Calculated properties

HSE06 run on near-interfacial V_O defect with one H atom added, a-SiO2 on a-InGaZnO4, 3.1 Å into the amorphous InGaZnO4 from interface 2 (remark: one site in one model; one charge is only metastable; the glass itself may hold the carrier; the passivant doesn't stay bonded at the defect; an unsure charge correction; its depth differs with its charge; this method missed its lab check) finished: transition level above valence band of amorphous InGaZnO4 (+3/+2) = 2.63 eV